DFT results

MnRh5Al4 (space group #123) was studied in DFT-r2SCAN (remark: metallic, and in good metals electrons carry most of the heat), where its Pugh's ductility index (B/G) equals 1.79, its longitudinal speed of sound equals 6.53 km/s, its S-wave velocity VS equals 3.69 km/s, its average sound velocity equals 4.11 km/s, its TD equals 515 K and its minimum phonon thermal conductivity equals 1.4 W/mK.

Within DFT-r2SCAN, Am6MoO12 (space group #148) is found to have a ⟨V_Bader⟩(Am) of 17.6 Å^3, a ⟨V_Bader⟩(Mo) of 9.2 Å^3 and a ⟨V_Bader⟩(O) of 13.5 Å^3.

Ag5Sn (space group #12) was studied in DFT-r2SCAN, where its elastic constant C46 equals -14.3 GPa.

La2Pd2AsP (space group P-6m2) was studied in DFT-r2SCAN, where its nearest-neighbour Pd–As distance equals 2.51 Å, its nearest-neighbour Pd–P distance equals 2.51 Å and its nearest-neighbour La–Pd distance equals 3.19 Å.

Within DFT-r2SCAN, NaSr3TaS6 (space group R-3c) is found to have an in-plane electron effective mass m*ab of 0.93 m_0 and a me* along c of 0.79 m_0.

Within DFT-r2SCAN, HfIrGa2 (space group #63) is found to have a shear modulus G of 63.3 GPa, a Young modulus of 169 GPa, a Poisson's ratio ν of 0.33, a density ρ of 12.9 g/cm³, a bulk modulus of 163 GPa and a universal anisotropy factor AU of 1.3.

Ca3N2 (space group Ia-3) was studied in r2SCAN shifted to the HSE06 gap, where its direct contribution to the absorption coefficient at 589 nm equals 0.00 per μm and its ideal solar cell efficiency for a 0.5 μm thick absorber with direct absorption only equals 7.8 %.

Within DFT-r2SCAN, MgAlB4 (space group #55) is found to have a g(EF) of 0.081 per eV per atom.

Li4PbGeO6 (space group #5) was studied in DFT-r2SCAN, where its Ge 4p PDOS per atom integrated over occupied states equals 0.9, its DOS-weighted average of E − E_VBM over occupied Ge 4p states equals -3.86 eV, its O 2p PDOS per atom integrated over occupied states equals 5.1 and its DOS-weighted average of E − E_VBM over occupied O 2p states equals -1.88 eV.

Zr2WPd (space group P4/mmm) was studied in DFT-r2SCAN (remark: metallic, and in good metals electrons carry most of the heat), where its Pugh's ductility index (B/G) equals 2.96, its longitudinal speed of sound equals 4.65 km/s, its S-wave velocity VS equals 2.24 km/s, its average sound velocity equals 2.52 km/s, its TD equals 283 K and its minimum phonon thermal conductivity equals 0.72 W/mK.

Ti6BP2 (space group #189) was studied in DFT-r2SCAN, where its Ti 3d PDOS per atom integrated over occupied states equals 3.0, its titanium 3d band centre (filled states only, Fermi level at zero) equals -1.74 eV, its B 2p PDOS per atom integrated over occupied states equals 2.8, its boron 2p band centre (filled states only, Fermi level at zero) equals -2.54 eV, its P 3p PDOS per atom integrated over occupied states equals 3.9 and its phosphorus 3p band centre (filled states only, Fermi level at zero) equals -4.28 eV.

LiBiNiF6 (space group #102) was studied in r2SCAN+U, where its density of states effective mass for electrons equals 13 m_0, its NC (300 K) equals 1.2e+21 cm⁻³, its energy offset of the next same-spin conduction band equals 0.00 eV, its mh equals 8.8 m_0, its m*_DOS,h equals 11 m_0 and its effective density of states in the valence band at 300 K equals 9.7e+20 cm⁻³.